[GGA-PBEsol] Sr4Ag6AlGaSn8 (space group I-42m) (remark: doubtful: the cell and its end members may not have kept one structure): alloy formation enthalpy from the P-4m2 parent compounds Sr2Ag3AlSn4 and Sr2Ag3GaSn4 = 0.259 meV/atom